{"compound": "benzaldehyde adsorbed on bare W(110)", "system": "coverage 0.88 × 10¹⁴ cm⁻², molecular state", "method": "r2SCAN+rVV10", "shortest C(adsorbate)-W(surface) bond length [Å]": 2.18, "shortest O(adsorbate)-W(surface) bond length [Å]": 1.97, "largest Δr(C–O) upon adsorption [Å]": 0.166, "largest change in C–C bond distance upon adsorption [Å]": 0.076, "largest Δr(C–H) upon adsorption [Å]": 0.024}